Crystal & Case & Method & Remark & Result \\
\hline
hydrogen-covered 2×1 silicon (001) surface & cell's unreacted Si-H bonds (14, held in place) around the step H* + H* → H2(g) (with one atom from each of two neighbouring top atoms that aren't dimerised (SiH-H and GeH-H); each site atom also has an outer H), cell covering 2.4 square nanometres & PBEsol Born charges & not checked against measurements; rough, from few k-points & summed infrared intensity of their stretches (before the step, field normal to the surface) 182 km/mol \\
low-cristobalite SiO2(101) (single-silanol coverage: 4.9 nm⁻²) & cell's unreacted O-H bonds (5, held in place) around the step O-H* + Hf(MeCp)2Me(OMe) → O-Hf(MeCp)2(OMe)* + CH4, cell covering 1.6 square nanometres & PBEsol Born charges & not checked against measurements; the product may have lower forms; rough, from few k-points & summed infrared intensity of their stretches (after the step, field normal to the surface) 26 km/mol \\
otherwise H-terminated Ge(110) & cell's unreacted Ge-H bonds (8, held in place) around the step Si2H6(g) → Si2H5* + H* (at two bonded surface atoms (bare Ge and bare Ge)), cell covering 1.4 square nanometres & PBEsol Born charges & not checked against measurements; rough, from few k-points & summed infrared intensity of their stretches (before the step, field normal to the surface) 118 km/mol \\